Calculated properties

We ran HSE06-D3(BJ)//r²SCAN+rVV10 on the reaction InCH3(g) → InCH3* (adsorption of a growth species) on H-covered InN(0001) (H on three top atoms in four, 1.30 nm² cell) (remark: not checked against measurements) and found that its E_ads (negative for exothermic adsorption) is -2.42 eV.
When one HCl molecule on free-standing graphene with a six-atom hole (one ring) is calculated with rev-vdW-DF2 on r²SCAN+rVV10 geometries (remark: r2SCAN+rVV10 missed its lab check on the few such cases measured; the molecule can also react with the sheet), the physisorption energy E_phys (negative if exothermic) is -0.249 eV.
When P(ads) on the Rh (100) facet (P areal density 1.7 nm⁻², minimum-energy site) is calculated with r²SCAN+rVV10 on rescaled rev-vdW-DF2 geometries (remark: the same calculation in rev-vdW-DF2 missed its lab check on pure metals), the phosphorus adsorption energy ΔE_ads referenced to PH3(g) − 3/2 H2(g) (negative values are exothermic) is -3.12 eV.
When atomic O on the Ni-terminated δ-Ni2Si(100) surface (a, b, c labelled so that b < a < c, 1.9 O atoms per square nanometre, lowest-energy site) is calculated with RPBE on rescaled rev-vdW-DF2 geometries (remark: the same calculation in rev-vdW-DF2 missed its lab check on pure metals; the clean slab may be magnetic), the adsorption energy of O relative to H2O(g) − H2(g) (negative = exothermic) is -0.03 eV.
We ran BEEF-vdW on rescaled rev-vdW-DF2 geometries on atomic silicon on the (100) surface of ferromagnetic nickel (Si areal density 1.8 nm⁻², minimum-energy site) (remark: the same calculation in rev-vdW-DF2 missed its lab check on pure metals) and found that its E_ads of Si vs. bulk Si, negative if exothermic is -1.06 eV.
When O_ad on PtSi(011) (Si termination) (a, b, c labelled so that b < a < c, 1.3 O atoms per square nanometre, lowest-energy site) is calculated with BEEF-vdW on rescaled rev-vdW-DF2 geometries (remark: the same calculation in rev-vdW-DF2 missed its lab check on pure metals; metastable, as a structure with a displaced host atom lies lower), the adsorption energy of O relative to H2O(g) − H2(g) (negative = exothermic) is -0.43 eV.
When one Ar atom on free-standing monolayer 1H-MoS2 with a hole of one ring (three Mo and three S columns) is calculated with rev-vdW-DF2 on r²SCAN+rVV10 geometries (remark: r2SCAN+rVV10 missed its lab check on the few such cases measured; the empty sheet may be in a higher spin state), the physisorption energy E_phys (negative if exothermic) is -0.212 eV.
When the reaction InCl(g) → InCl* (adsorption of a growth species) on clean (110) surface of GaAs (1.35 nm² surface cell) is calculated with rev-vdW-DF2//r²SCAN+rVV10 (remark: not checked against measurements), the E_ads (negative for exothermic adsorption) is -1.30 eV.